## orthorhombic Y<sub>3</sub>NiSn<sub>2</sub> [Pnma, orthorhombic]
r²SCAN results
shear modulus G: 37 GPa
Young's modulus: 95 GPa

## tetragonal Cs<sub>2</sub>K<sub>2</sub>Mg<sub>3</sub>F<sub>10</sub> [I4/mmm, tetragonal]
r²SCAN results
shear modulus G: 29 GPa
Young's modulus: 73 GPa

## cubic LiTiRhGe [F-43m, cubic]
r²SCAN results
shear modulus G: 77 GPa
Young's modulus: 198 GPa

## Zn3N2 [Ia-3]
r²SCAN results
shear modulus G: 66 GPa
Young's modulus: 172 GPa

## trigonal ordered ZnTe<sub>0.25</sub>Se<sub>0.75</sub> [P3m1, trigonal]
r2SCAN+rVV10 results
shear modulus G: 28 GPa
Young's modulus: 72 GPa

## rhombohedral Ti<sub>4</sub>Au<sub>4</sub>N<sub>3</sub> [R-3m, rhombohedral]
r²SCAN results
shear modulus G: 69 GPa
Young's modulus: 185 GPa

## K2Ti2O5 [C2/m]
r²SCAN results
shear modulus G: 16 GPa
Young's modulus: 45 GPa

## trigonal SrSnTe<sub>2</sub> [P-3m1, trigonal]
r²SCAN results
shear modulus G: 25 GPa
Young's modulus: 62 GPa

## cubic Ni<sub>2</sub>Cu<sub>3</sub>Al<sub>3</sub> [Pn-3m, cubic]
r²SCAN results
shear modulus G: 60 GPa
Young's modulus: 159 GPa

## tetragonal LiY<sub>2</sub>I<sub>3</sub> [I4/mmm, tetragonal]
r2SCAN+rVV10 results
shear modulus G: 18 GPa
Young's modulus: 44 GPa

## orthorhombic SrF<sub>2</sub>
r²SCAN results
shear modulus G: 30 GPa
Young's modulus: 78 GPa
measured: SrF2 (Fm-3m): Young's modulus 89.91 GPa (single crystal); SrF2 (fluorite, Fm-3m): shear modulus 34.91 GPa (295 K, Hill average of single-crystal constants, ultrasonic pulse)

## KSr2Nb3Os8Sn5 [P4/mmm]
r²SCAN results
shear modulus G: 31 GPa
Young's modulus: 77 GPa

## cubic Pb<sub>3</sub>Ru<sub>3</sub>O<sub>10</sub> [P23, cubic]
r²SCAN results
shear modulus G: 51 GPa
Young's modulus: 132 GPa

## monoclinic LaCuTeS [P2<sub>1</sub>/c, monoclinic]
r2SCAN+rVV10 results
shear modulus G: 37 GPa
Young's modulus: 94 GPa

## orthorhombic Mg<sub>3</sub>WN<sub>4</sub> [Pmn2<sub>1</sub>, orthorhombic]
r2SCAN+rVV10 results
shear modulus G: 66 GPa
Young's modulus: 169 GPa

## hexagonal NaY<sub>2</sub>Al<sub>7</sub>C<sub>7</sub> [P-6m2, hexagonal]
r²SCAN results
shear modulus G: 93 GPa
Young's modulus: 225 GPa

## orthorhombic Cu<sub>2</sub>Zr<sub>7</sub>O<sub>16</sub> [Fddd, orthorhombic]
r²SCAN results
shear modulus G: 35 GPa
Young's modulus: 99 GPa

## Fe3B2 [P4/mbm]
r²SCAN results
shear modulus G: 159 GPa
Young's modulus: 389 GPa

## tetragonal SnGe<sub>2</sub>As<sub>4</sub> [I-4, tetragonal]
r2SCAN+rVV10 results
shear modulus G: 30 GPa
Young's modulus: 75 GPa

## orthorhombic BaCoN [Pnma, orthorhombic]
r²SCAN results
shear modulus G: 23 GPa
Young's modulus: 60 GPa

## hexagonal Zr<sub>3</sub>Ta<sub>2</sub>Si<sub>3</sub>C [P6<sub>3</sub>/mcm, hexagonal]
r²SCAN results
shear modulus G: 132 GPa
Young's modulus: 321 GPa

## orthorhombic Ba<sub>2</sub>PdO<sub>3</sub> [Immm, orthorhombic]
r2SCAN+rVV10 results
shear modulus G: 49 GPa
Young's modulus: 126 GPa

## tetragonal BaAc<sub>7</sub>Sb<sub>5</sub>Te<sub>2</sub>Se [P4/mmm, tetragonal]
r2SCAN+rVV10 results
shear modulus G: 30 GPa
Young's modulus: 75 GPa

## trigonal Ba<sub>2</sub>MgTeO<sub>6</sub> [P-3m1, trigonal]
r²SCAN results
shear modulus G: 71 GPa
Young's modulus: 177 GPa

## monoclinic V<sub>17</sub>S<sub>32</sub> [C2/m, monoclinic]
GGA-PBEsol results
shear modulus G: 40 GPa
Young's modulus: 95 GPa

## Ag3Mg2AsO6 [P63/mcm]
r²SCAN results
shear modulus G: 46 GPa
Young's modulus: 125 GPa

## cubic Fe<sub>3</sub>Co<sub>8</sub>Ni<sub>12</sub>B<sub>6</sub> [Fm-3m, cubic]
r²SCAN results
shear modulus G: 106 GPa
Young's modulus: 276 GPa

## trigonal Sc<sub>6</sub>Nb<sub>3</sub>C<sub>8</sub> [P-31m, trigonal]
r²SCAN results
shear modulus G: 136 GPa
Young's modulus: 328 GPa

## triclinic MgNb<sub>7</sub>V<sub>7</sub>AsO<sub>32</sub> [P1, triclinic]
r2SCAN+U results
shear modulus G: 102 GPa
Young's modulus: 266 GPa

## NiRhAs [P4/nmm]
r²SCAN results
shear modulus G: 72 GPa
Young's modulus: 193 GPa

## tetragonal Ti<sub>4</sub>NiCd<sub>2</sub> [I4/mmm, tetragonal]
r²SCAN results
shear modulus G: 49 GPa
Young's modulus: 126 GPa

## HgSnF6 [R-3]
r2SCAN+rVV10 results
shear modulus G: 12 GPa
Young's modulus: 31 GPa